Within optB86b-vdW, WN [#194] is found to have a density of states within about 0.2 eV of the Fermi level of 0.408 states/eV per atom, a mean Fermi velocity of 7.889 10⁵ m/s and an energy relative to the Cm structure of 145.5 meV/atom.

ilmenite-type NaMnCl3 was studied in r²SCAN+rVV10, where its largest spin moment on one atom equals 4.585 μB.